amorphous HfO₂ initially with 6.7 OH per nm², after 6.7 per nm² of the OH were replaced with F, recoil ejection of HfF from the surface, outward normal recoil of the whole HfF group, 2 Hf-O and 3 Hf-F bonds to the surface, Hf 1.90 Å below the highest atom, 1.19 nm² cell at 0 K
functional: r2SCAN
remark: a learned potential made the glass
mean Bader charge of the O bonded to it (before the kick): -1.27 e